Calculated properties

With B3LYP-D4/C-PCM with 12 explicit outer waters, we obtain for aqueous [TaO(C2H4NO2)(OH)2(H2O)] (octahedral, singlet, ligand bound by 1 amine N and 1 carboxyl O; ligand, in any protonation state: glycinate) a number of solute–outer water hydrogen bonds with the solute as acceptor of 5.